r2SCAN gives the calcium iridium phosphide CaIr₂P₂ (space group I4/mmm) a shear modulus of 82 GPa and a Young's modulus of 211 GPa.

r2SCAN predicts that the cobalt nickel silicide CoNiSi₄ (space group R-3m) has a resistivity at 300 K of a square wire 8 nm wide in r2SCAN, with any correction for spin-orbit coupling of 19.8 μΩ cm, a Drude lifetime of the electrons at 300 K in r2SCAN, with any correction for spin-orbit coupling of 22.6 fs, a phonon-limited resistivity at 77 K by Ziman's formula in r2SCAN, with any correction for spin-orbit coupling of 0.50 μΩ cm, a plasma energy in r2SCAN, with any correction for spin-orbit coupling of 5.81 eV, a rise of the phonon-limited resistivity with temperature at 300 K in r2SCAN, with any correction for spin-orbit coupling of 0.429 % per K and a ratio of the highest to the lowest resistivity by direction in r2SCAN, with any correction for spin-orbit coupling of 1.05.

r2SCAN gives the (111) facet of Nb-Ni compound Nb₂Ni (space group I4/mcm) (non-spin-polarized) a surface energy of 2.59 J/m².

r2SCAN predicts that the (0001) surface of Tc3N (space group P63/mmc) has a work function of 5.61 eV.

r2SCAN predicts that chalcopyrite MgGeP₂ has a density of 2.99 g/cm³, an energy above competing phases of 4 meV/atom and a cohesive energy of 3.49 eV/atom. In the lab, MgGeP2 (sphalerite, F-43m) shows a density of 2.92 g/cm³ (298 K, X-ray).

HSE06 predicts that the barium gallium aluminum oxide BaGaAlO₄ (space group P2₁) has a theoretical band gap of 5.44 eV.

r2SCAN+U predicts that the lead manganese oxide Pb₂MnO₄ (space group P-42₁c) has a bulk modulus of 60 GPa.

r2SCAN, for the best-conducting or the mean polarisation gives BaLaVMoO₆ (space group F-43m) (remark: above a zero of ε1 at 1.97 eV that is too damped to count) an energy of the lowest plasmon for the best-conducting or the mean polarisation of 13.54 eV.

PBEsol gives YRu2GeC (space group Cmcm) a formation energy of -0.51 eV per atom.

HSEsol gives monoclinic BaBiO₃ (space group C2/m) a formation energy of -1.87 eV per atom.

r2SCAN+U gives the titanium niobium oxide TiNb₃O₆ (space group R-3) a formation energy of -2.84 eV per atom.

r2SCAN gives the Au-Hg compound Au₃Hg (space group Pmma) a volume of 20.2 Å³ per atom.

r2SCAN predicts that the (111) facet of Li-Cu-Bi compound Li₂CuBi (space group F-43m) has a surface energy of 0.51 J/m².

r2SCAN gives Cd₃SiP₂S₂ (space group P-4m2) a theoretical band gap of 0.72 eV.

HSE06 gives the magnesium zinc sulfide Mg₂ZnS₃ (space group I-4m2) a theoretical band gap of 3.99 eV.

r2SCAN gives Be₁₂SiB₆ (space group Pmm2) a formation energy of -0.01 eV per atom.

strained cells' levels (r2SCAN, without spin-orbit coupling) gives Ba₂SiSb₄ (space group I-42d) (temperature: 300, bands: hse06, carriers: electrons, doping: 19) an electrons' deformation potential of 1.8 eV.

r2SCAN predicts that the strontium palladium sulfide Sr₅Pd₄S (space group Immm) has a magnetic moment of 0.00 μB per atom.

r2SCAN gives Y₂Si₂O₇ (space group Cm) a magnetic moment of 0.00 μB per atom.

r2SCAN+DMFT at 600 K with no U on the anions and a fixed double counting, paramagnetic, from the conductivity under 0.5 eV predicts that Fe2Al2SiTe2 (space group P21/m) has a plasma energy of the conductivity under 0.5 eV by DMFT of 2.43 eV.

r2SCAN+rVV10 predicts that GaAs3 (space group Pm) (no spin) has a formation energy of -0.08 eV per atom.

r2SCAN+rVV10 predicts that the magnesium gallium telluride MgGa₂Te₄ (space group I-4) has a bulk modulus of 32 GPa.

r2SCAN gives the silver scandium selenide AgScSe₂ (space group P-3m1) (temperature: 300, carriers: holes, doping: 19) a polar phonon's effective energy of 25 meV and a longitudinal modulus, as AMSET was given it of 98 GPa.

HSEsol predicts that BeHgGeSiAs₄ (space group I-4) has a formation energy of -0.14 eV per atom.

r2SCAN+U gives CuZnVO4 (space group R3) (temperature: 300) a lattice thermal conductivity along c at 300 K by the Boltzmann equation in r2SCAN+U of 1.26 W/(m K).

r2SCAN+rVV10 gives the potassium magnesium bismuth selenide KMg₂BiSe (space group P2₁/c) a volume of 29.7 Å³ per atom.

r2SCAN predicts that the calcium titanium oxide CaTiO₃ (space group R3c) has an electronic permittivity by r2SCAN of 5.22. Measurements on CaTiO3 (Pnma) find an electronic permittivity of 6 (square of refractive index).

r2SCAN gives Be3CoS4 (space group P-43m) a bulk modulus of 91 GPa.

HSE06, on the structure from r2SCANh predicts that Cu₆Cr₃RhMo₄O₂₄ (space group R-3) has an electronic permittivity in HSE06 of 7.46.

perturbation theory (r2SCAN) predicts that the silver selenide AgSe (space group Pa-3) (temperature: 300, bands: hse06, carriers: holes, doping: 19) has an electronic permittivity, as AMSET was given it of 8.9.

r2SCAN predicts that AgMg4V3O12 (space group I-42d) has a shear modulus of 54 GPa and a Young's modulus of 141 GPa.

r2SCAN+rVV10 predicts that MgBeH4 (space group I41/amd) has a density of 1.27 g/cm³, an energy above competing phases of 4 meV/atom and a cohesive energy of 2.69 eV/atom.